Simulation summary

Task: estimate the DFT-r2SCAN result for UAu2Si2 [P4/nmm] (remark: not the ground state).
Answer: ΔH_f -0.32 eV/atom